r2SCANh gives langasite-type Ba₃Ga₃NbSi₂O₁₄ an atomic volume of 14 Å3/atom.